## cubic ordered Mg$_{0.75}$Zn$_{0.25}$Se (P$\bar{4}$3m), iron dopant on a magnesium site, at the chemical potential limit most favorable to the defect
r2SCAN+rVV10 with HSE06 band edges results
formation energy in the +2 charge state with the Fermi level at the valence band maximum: -0.20 eV
formation energy in the +1 charge state with the Fermi level at the valence band maximum: -0.88 eV
formation energy in the 0 charge state with the Fermi level at the valence band maximum: 0.35 eV
formation energy in the -1 charge state with the Fermi level at the valence band maximum: 3.56 eV